1. Lu2Re2C3 in C2/m: SevenNet-l3i5 (machine-learned potential) (remark: without LO-TO splitting) highest Γ-point phonon frequency 974 cm^-1
2. Pb2SeS3 in Pmc21: HSE06 computed direct band gap 1.219 eV, median optical excitation energy 4.085 eV
3. KBiSSe in R3m, ordered, space group R3m, 50% unlike pairs: PBEsol atomic volume 28 Å3/atom
4. InGa2AlP4 in P-42m: PBEsol+D3 computed direct band gap 1.371 eV
5. FeCoRuGe in P3m1, ordered, space group P3m1, 33% unlike pairs: PBEsol atomic volume 12 Å3/atom
6. molybdenum digermanide (MoGe2) in P6222, -0.75% (0001) biaxial strain: PET-OMAD-S (machine-learned potential) strain-induced change in total energy 1.607 meV atom⁻¹, average in-plane normal stress (+ tensile, − compressive) -2.357 GPa
7. Zr2RuSi3 in P63/mmc: SevenNet-0 (machine-learned potential) formation energy -0.8 eV per atom
8. Nb8Fe in I4/mmm: r2SCAN atomic volume 17 Å3/atom
9. W2CoNiSi2 in R-3m: RPA@r²SCAN formation energy 0.3 eV per atom
10. PrRhNiGeSb in P4/nmm: PET-OMat-S (machine-learned potential) G_VRH 55.47 GPa, Young's modulus E in the Hill approximation 143.1 GPa, second-order elastic constant C11 180.8 GPa, second-order elastic constant C12 69.70 GPa, second-order elastic constant C13 86.50 GPa, second-order elastic constant C33 172.6 GPa
11. AuSn2Sb3 in Cc: r2SCAN atomic volume 34 Å3/atom
12. Hf2Nb3CrN6 in P3m1: LDA net magnetization 0.1 μB/atom